Q: What does PBEsol on r2SCAN geometries give for the recoil ejection of HfF from the surface of initially bare amorphous HfO2, with O replaced by 2 F at 7.5 per nm² (kick along the outward normal to the group HfF as a whole, which has 1 Hf-O and 5 Hf-F bonds to the surface and whose Hf lies 2.21 Å below the highest atom, 1.19 nm² cell at 0 K) (remark: not checked against measurements; a learned potential made the glass)?
A: The frozen-fragment dissociation energy for loss of neutral HfF is 21.07 eV.

Q: What does rev-vdW-DF2 give for the band of the bend of BH bonded to B and Si (mixed with the torsion of BH2 bonded to B; wag of BH2 bonded to B; the lower in wavenumber of 2 such; one mode per cell) at the reacting site after the step Si-H* + B2H6 → Si-B2H5* + H2 on H-passivated Si(100)-2×1 surface made up of H–Si–Si–H dimers (1.2 nm² cell) (remark: not checked against measurements; the product may have lower forms)?
A: The integrated IR absorption intensity per cell, polarised along the surface normal is 0.0 km/mol.